Within r2SCAN, substitutional arsenic on the oxygen site (As_O) in monoclinic HfO₂ in P2₁/c (on O bonded to 3 Hf at 2.08 Å on average, magnetization 0 μB per cell at charge +7 and 1 μB per cell at charge +6) (remark: it has rearranged away from the named sites; one charge is never the lowest (negative U); an unsure charge correction) is found to have a mass-weighted structural difference ΔQ = (Σ m_i ΔR_i²)^½ between charge states +7 and +6 of 6.31 amu^½ Å and a maximum ionic displacement between the +7 and +6 charge states of 0.57 Å.

Within HSE06, interstitial Ir in beta-Si3N4 in P63/m (net spin 0 μB at charge +3 and 1 μB at charge +2) is found to have a mass-weighted structural difference ΔQ = (Σ m_i ΔR_i²)^½ between charge states +3 and +2 of 1.86 amu^½ Å and a maximum ionic displacement between the +3 and +2 charge states of 0.29 Å.